Simulation summary

When a rutile TiO2 supercell (8 formula units) with 2 Ge substituting for Ti (one quasi-random cell, stress-free) is calculated with PBEsol (remark: not checked against measurements), the energy relative to 0.75 rutile TiO2 + 0.25 rutile GeO2 is 57.9 meV per formula unit.